Calculated properties

| Formula | Case | Functional | Remark | ETS − E(separately adsorbed products) [eV] |
|---|---|---|---|---|
| reaction cyclo[CCHCHCHCH]* → cyclo[CCCHCHCH]* + H* on Al/Sc-terminated Al3Sc(111) precovered with 13.8 Al per nm² | A = 1.16 nm² | optB88-vdW//rev-vdW-DF2 | the same calculation in rev-vdW-DF2 missed its lab check on clean surfaces' barriers; the surface itself rearranges; an adsorbed state may be short-lived | 0.84 |